First-principles data

[SCAN] Mg2RuH6 [Fm-3m], (111) surface, 3.8 Å film: IP = 5.56 eV
[r2SCAN meta-GGA] AlInS3, 2D slab: IP = 7.23 eV
[HSE12s] Li2SrSe2 [P-3m1], (11-20) surface, 6.4 Å film: IP = 5.28 eV
[r2SCAN meta-GGA] zinc tantalate (ZnTa2O6) [P42/mnm, tetragonal], (100) surface plane, 9.5 Å slab: IP = 7.98 eV
[MGGAC] Br2Li4NNa(11-20) surface [R-3m, rhombohedral], 7.6 Å slab: IP = 3.68 eV
[vdW-DF2] F6Fr2LuRb(110) surface [Fm-3m, cubic], 10.2 Å slab: IP = 6.81 eV
[HISS] Na2LiPSe4 [I-4], (100) surface, 10.7 Å film: IP = 6.48 eV
[r2SCAN meta-GGA] SeTeZr [P63mc, hexagonal], 2D slab, 3-layer-thick film: IP = 5.01 eV
[DFT-LDA] 2H-CuO2Y(11-20) surface, 3.5 Å slab: IP = 5.40 eV
[DFT (PBEsol)] PbSe2 [Pa-3], (110) surface, 5.1 Å film: IP = 4.74 eV
[r2SCAN+rVV10] lanthanum scandium oxide (LaScO3) [P21/m, monoclinic], (001) surface plane, 19.2 Å slab: IP = 5.53 eV
[HSE06 hybrid DFT] FeP4, (110) film, about 9 Å thick: IP = 5.90 eV
[TASK] CdMgS2(11-20) surface [R3m, rhombohedral], 8.1 Å slab: IP = 6.43 eV
[r2SCAN meta-GGA] Ca2PtO4 [Pbam], (100) surface, 8.6 Å film: IP = 4.32 eV
[PBEsol+U] calcium pyrovanadate (Ca2V2O7) [C2/m, monoclinic], (110) surface plane, 16.7 Å slab: IP = 6.43 eV
[HSE06 hybrid DFT] lutetium orthoniobate (LuNbO4) [C2/m, monoclinic], (001) surface plane, 20.2 Å slab: IP = 8.36 eV
[HSE06 hybrid DFT] Ga3Al2N2Sb3 [Cm], (010) surface, 5.7 Å film: IP = 5.29 eV
[r2SCAN+D3(BJ)] K2CdCl4 [C2/m], (100) surface, 22.9 Å film: IP = 6.42 eV
[r2SCAN meta-GGA] CdSeTe4Zn4(100) surface [Imm2, orthorhombic], 4.3 Å slab: IP = 5.70 eV
[DFT-LDA] zinc germanium dinitride (ZnGeN2) [R3m, rhombohedral], (11-20) surface plane, 9.6 Å slab: IP = 5.61 eV
[r2SCAN meta-GGA] scandium sesquitelluride (Sc2Te3) [Fddd, orthorhombic], (001) surface plane, 6.1 Å slab: IP = 5.08 eV
[r2SCAN+rVV10] diyttrium triselenide (Y2Se3) [R-3c, rhombohedral], (10-11) surface plane, 8.8 Å slab: IP = 6.71 eV
[DFT-LDA] Br5PRb2, (100)-oriented film, roughly 12 angstroms thick, using the ordered phase's crystallographic axes, outermost bromine atoms replaced by chlorine: IP = 5.55 eV
[BEEF-vdW] CrGeO4(110) surface [I41md, tetragonal], 4.4 Å slab: IP = 6.89 eV